Simulation summary

1. Li3PaO4 (space group I4/mmm), temperature: 50: hybrid DFT (HSE06) largest principal value of the lattice thermal conductivity tensor at 50 K (HSE06, phonon BTE) 7.44 W/(m K), κ_L,avg (50 K, isotopically pure, BTE, HSE06) 6.01 W/(m K), relative contribution of four-phonon processes to the scattering of heat-carrying modes at 50 K, from the Boltzmann transport equation with HSE06 27.7 %, Λ at κ_cum/κ_L = 0.5 (HSE06 phonon BTE, 50 K) 139.2 nm, a-axis lattice thermal conductivity at 50 K (BTE, HSE06) 7.44 W/(m K), HSE06 phonon thermal conductivity in the b direction at 50 K from Boltzmann transport theory 7.44 W/(m K)